{"compound": "initially clean asymmetric-dimer Si(100)-p(2×2) with H added to a coverage of 8.5 × 10¹⁴ atoms/cm²", "system": "recoil ejection of H from the surface, topmost H, bonded to 1 surface Si atom, initial velocity along the outward normal, 1.18 nm² supercell, T = 0 K", "method": "r²SCAN", "remark": "Bader's method divides the host's own bonds unreliably", "average Bader charge on the bonded Si neighbours prior to recoil [e]": 0.59}